compound & symmetry & theory & formation energy [eV/atom] \\
\hline
CaY₂ & Cmcm & r²SCAN & 0.1 \\